Simulation summary

| crystal | space group | case | functional | mass density [g/cm³] | cohesive energy E<sub>c</sub> [eV atom⁻¹] | DOS at E<sub>F</sub> [per eV per atom] |
|---|---|---|---|---|---|---|
| orthorhombic Hf<sub>8</sub>Cu<sub>5</sub>Pb<sub>2</sub>H<sub>2</sub> | Cmmm | NSP calculation | DFT (r2SCAN) | 12.03 | 4.91 | 0.50 |